DFT results

| formula | space group | system | method | remark | formation energy [eV per atom] | experiment |
|---|---|---|---|---|---|---|
| Ca2AgAuAs2 | Amm2 | - | MS1 | doubtful: it includes the strain energy of another functional's geometry | -0.88 | - |
| LuHfZr2N4 | P2/m | - | DFT-r2SCAN | - | -1.98 | - |
| Pb3Ni2O5 | Cmmm | - | rev-vdW-DF2 | - | -0.98 | - |
| ordered In2S1.5SeTe0.5 | Cm | - | r²SCAN+D3(BJ) | doubtful: it includes the strain energy of another functional's geometry | -0.65 | - |
| Zn7STe6 | I-4m2 | - | mBEEF | doubtful: it includes the strain energy of another functional's geometry | -0.55 | - |
| HfTi3Si2Ge2 | Pm | - | DFT-PBEsol | - | -0.77 | - |
| Mg6Zr3Sc5 | Amm2 | ordering with Amm2 symmetry, 25% of pairs unlike | DFT-PBEsol | - | -0.04 | - |
| Y2Ag5Si2 | P4/mmm | - | r²SCAN+rVV10 | - | -0.23 | - |
| SiO2 | I4_1/amd | I41/amd before relaxation | SCAN+rVV10 | - | -3.05 | SiO2 (phase not stated): formation enthalpy = -911 kJ/mol |
| ZrCrNi4Te6 | Pm | - | r²SCAN+rVV10 | doubtful | -0.41 | - |
| Co6Cu3AlIn2 | C2/m | - | PET-OMat-S (machine-learned potential) | - | 0.09 | - |
| Fe3PtNi2 | Pmma | - | rev-vdW-DF2 | doubtful: it includes the strain energy of another functional's geometry | -0.09 | - |
| TiPd6Bi | P4/mmm | - | PET-MAD-S 1.6 (machine-learned potential) | - | -0.47 | - |
| CsBS2 | Immm | - | DFT-PBEsol | - | -0.90 | - |
| MgSn5O6 | P4mm | - | r²SCAN+D3(BJ) | - | -1.60 | - |
| C7H6N4Te | P-1 | - | r²SCAN+D4 | - | 0.13 | - |
| ordered In0.75Ga0.25P0.75Sb0.25 | Cm | - | DFT-r2SCAN | - | -0.29 | - |
| SrNbSb2 | R-3m | - | DFT-HSE06 | doubtful: it includes the strain energy of another functional's geometry | -0.48 | - |
| ZnNi3 | I4/mmm | - | RPA@PBEsol | doubtful: it includes the strain energy of another functional's geometry | -0.11 | - |
| Y4SiPTeSe | Imma | ordering with C2/m symmetry, 50% of pairs unlike | DFT-r2SCAN | - | -1.68 | - |
| Rb2CuAuI6 | I4/mmm | - | PET-OMAD-S (machine-learned potential) | - | -0.79 | - |
| Ta2VO6 | P42/mnm | - | DFT (LDA) | not the ground state; doubtful: it includes the strain energy of another functional's geometry | -2.97 | - |
| La2STeH2 | P-3m1 | - | DFT-PBEsol | - | -1.49 | - |
| C12H8N2O4 | P-1 | - | r²SCAN+D3(BJ) | - | -0.36 | - |
| In3B2As5 | Imm2 | - | rSCAN | doubtful: it includes the strain energy of another functional's geometry | -0.05 | - |
| GaAl2BN4 | Imm2 | - | PET-OMat-S (machine-learned potential) | - | -0.68 | - |
| C16H22Br6F2As2Sn | P-1 | - | rVV10 | - | -0.30 | - |
| CaLaAuCd | F-43m | - | optB86b-vdW | - | -0.60 | - |
| Fe2ZnGa | I4/mmm | - | AM05 | doubtful: it includes the strain energy of another functional's geometry | -0.09 | - |
| La4Pt3Au | Pmm2 | - | DFT-PBEsol | - | -1.03 | - |
| As2Se3 | P-3m1 | - | r²SCAN+D3(BJ) | - | -0.10 | As2Se3 (phase not stated): formation enthalpy = -24.5 kcal/mol (298 K) |
| LiSr2CuO4 | P4/mmm | - | SevenNet-l3i5 (machine-learned potential) | - | -1.95 | - |